Calculated properties

Ga3Ni5Ba (space group #187) by r2SCAN meta-GGA => bulk modulus B_0 103 GPa
CuCl2 (copper(II) chloride) (space group #58) by r2SCAN+rVV10 => bulk modulus B_0 26 GPa
Ir12Ta3Ge2 (space group #11) by r2SCAN meta-GGA => ρ 19.45 g/cm³, energy above the lowest-energy combination of other phases 55 meV/atom, cohesive energy per atom 7.44 eV/atom, DOS at the Fermi level 0.43 per eV per atom
TiNa2RbCsO4 (space group #46) by r2SCAN+rVV10 => weighted surface energy γ̄ (Wulff shape) 0.52 J/m², flatness of the equilibrium crystal habit 1.17
Pd3Ni2Te5Se5 (space group #8) by r2SCAN+rVV10 => net magnetization 0.00 μB/atom
InZn12Cs7Se16 (space group #1) by r2SCAN+rVV10 => ρ 5.14 g/cm³, energy above the lowest-energy combination of other phases 22 meV/atom, cohesive energy per atom 3.02 eV/atom
Zr3Mg2N5 (space group #12) by OFR2 => formation energy from the elements -1.64 eV/atom
Ni8Y3 (space group #229), (2 1 1) face by r2SCAN meta-GGA => E_surf 1.83 J/m²
Ruddlesden-Popper HfSr2O4 (space group #139), (0 0 1) face by r2SCAN meta-GGA => E_surf 0.94 J/m²
HfGa7In9MnCu18O36 (space group #156) by r2SCAN meta-GGA => electron effective mass in the lightest direction 0.51 mₑ, electron effective mass in the heaviest direction 0.56 mₑ, energy separation to the next conduction band at the CBM 1.15 eV, closest approach in energy of the next band to the lowest conduction band in the vicinity of the CBM 0.92 eV, splitting between the spin-up and spin-down conduction band minima 0.01 eV, hole effective mass in the lightest direction 13.59 mₑ
ZrTe2O8 (space group #3), temperature: 700, phases: crystal by r2SCAN meta-GGA => DFT-MD volume of the crystalline solid at 700 K 13.10 Å³/atom
Ta25PmC26 (space group #148) by r2SCAN meta-GGA => formation energy from the elements -0.65 eV/atom
Al24OsRe23Si24 (space group #38), compare: mixture by DFT-LDA => computed LDA band gap 0.00 eV
Ir2ZnS4 (space group #227), (1 0 0) face by r2SCAN meta-GGA => E_surf 1.13 J/m²
Pd6Ge2Bi (space group #190) by r2SCAN+rVV10 => net magnetization 0.00 μB/atom
Rb2GeBr4 (space group P42/m) by r2SCAN meta-GGA => net magnetization 0.00 μB/atom